1. La2Pt2O7 (space group Fd-3m): PET-MAD-S 1.6 (machine-learned potential) volume per atom 13.3 Å3/atom
2. C14H16Cl2N2O6 (space group P-1), at 8 GPa: HSE06+D3(BJ) average electron effective mass 4.03 mₑ